Computed values

transition-state theory on optB88-vdW//r2SCAN+rVV10 gives the reaction O-H* + GeH4 → O-GeH3* + H2 on amorphous Al2O3 with 7.2 OH per nm² (1.11 nm² cell, gas at 10 Pa) (remark: r2SCAN+rVV10 missed its lab check on sticking probabilities; a higher saddle may lie on the way; a lower path may exist; includes a surface proton's move; one patch of a glass that a learned potential made; other bonds change too; the slab has a lower form) a lg(r_net / s⁻¹) per site, competing pathways excluded, T = 150 °C of -14.2, a lg(r_net / s⁻¹) per site, competing pathways excluded, T = 250 °C of -11.4, a lg(r_net / s⁻¹) per site, competing pathways excluded, T = 350 °C of -9.5 and a lg(r_net / s⁻¹) per site, competing pathways excluded, T = 450 °C of -8.1.

transition-state theory on rev-vdW-DF2//r2SCAN+rVV10 gives the reaction PH2(tBu) → PH(tBu)* + H* (opening one of the surface's Si-O bonds; PH2(tBu) = (tert-butyl)phosphine) on dried a-SiO2 with strained, exposed Si sites and 1.4 free OH/nm² (10 Pa gas pressure, 1.45 nm² cell) (remark: this method missed its lab check on sticking probabilities; one patch of a glass that a learned potential made; the product can fall back, so it assumes a further step that takes 1 s; the slab has a lower form; with estimated vibrations) a lg(r_net / s⁻¹) per site, competing pathways excluded, T = 150 °C of -7.1, a lg(r_net / s⁻¹) per site, competing pathways excluded, T = 250 °C of -8.2, a lg(r_net / s⁻¹) per site, competing pathways excluded, T = 350 °C of -9.0 and a lg(r_net / s⁻¹) per site, competing pathways excluded, T = 450 °C of -9.5.

transition-state theory on rev-vdW-DF2//r2SCAN+rVV10 gives the reaction Hf(NEtMe)4 → HfC12H32N4(H)* (in which the surface's O-H bond parts, with what it took from the surface in brackets; Hf(NEtMe)4 = tetrakis(ethylmethylamido)hafnium) at a full inhibitor layer of acetylacetone (enol) (bound by Hacac + OH* → C5H7O2* + H2O; 3.3 per nm²) on amorphous HfO2 surface with an OH density of 6.7 nm⁻² (10 Pa gas pressure, 1.19 nm² cell) (remark: not checked against measurements; a product has no bond to the surface, and might desorb; crowded by its periodic images; one patch of a glass that a learned potential made; the product can fall back, so it assumes a further step that takes 1 s; with estimated vibrations) a lg(r_net / s⁻¹) per site, competing pathways excluded, T = 150 °C of -29.2, a lg(r_net / s⁻¹) per site, competing pathways excluded, T = 250 °C of -27.5 and a lg(r_net / s⁻¹) per site, competing pathways excluded, T = 350 °C of -26.3.

transition-state theory on HSE06-D3(BJ)//r2SCAN+rVV10 gives the reaction N-H* + MoO2Br2 → N-MoO2Br* + HBr at a full inhibitor layer of acetylacetone (enol) (bound by Hacac + NH2* → C5H7O2* + NH3; 3.4 per nm²) on a-Si3N4 with 4.3 NH2/nm² and 4.3 NH/nm² (10 Pa gas pressure, 1.16 nm² cell) (remark: not checked against measurements; a higher saddle may lie on the way; an unconfirmed saddle; its edge-sharing tetrahedra may be unusually reactive; one patch of a glass that a learned potential made; other bonds change too; the separated products may be too high; the slab has a lower form; with estimated vibrations) a lg(r_net / s⁻¹) per site, competing pathways excluded, T = 250 °C of -13.2, a lg(r_net / s⁻¹) per site, competing pathways excluded, T = 400 °C of -10.3 and a lg(r_net / s⁻¹) per site, competing pathways excluded, T = 550 °C of -8.5.

transition-state theory on r2SCAN+rVV10 predicts that the reaction Hf(MeCp)2Me(OMe) → C14H19HfO* + H* (by C-H scission; Hf(MeCp)2Me(OMe) = methoxo(methyl)bis(methylcyclopentadienyl)hafnium) at a full inhibitor layer of ethanol (bound by EtOH → C2H5O* + ½ H2; 5.7 per nm²), less one molecule per cell, on pristine Ru(0001) (10 Pa gas pressure, 1.57 nm² cell) (remark: not checked against measurements; an unconfirmed saddle; assumes that the H is carried off; the inhibitors move aside, over an unknown barrier; with estimated vibrations) has a lg(r_net / s⁻¹) per site, competing pathways excluded, T = 150 °C of -3.4, a lg(r_net / s⁻¹) per site, competing pathways excluded, T = 250 °C of -3.6 and a lg(r_net / s⁻¹) per site, competing pathways excluded, T = 350 °C of -3.7.

transition-state theory on optB88-vdW//r2SCAN+rVV10 gives the reaction MoO2Cl2 → MoO2Cl* + Cl* at a full inhibitor layer of dichlorodimethylsilane (bound by SiMe2Cl2 → SiC2H6* + 2 Cl*; 2.0 per nm²) on pristine W(110) (10 Pa gas pressure, 1.48 nm² cell) (remark: not checked against measurements; the inhibitors move aside, over an unknown barrier; with estimated vibrations) a lg(r_net / s⁻¹) per site, competing pathways excluded, T = 250 °C of 4.2, a lg(r_net / s⁻¹) per site, competing pathways excluded, T = 400 °C of 3.9 and a lg(r_net / s⁻¹) per site, competing pathways excluded, T = 550 °C of 3.5.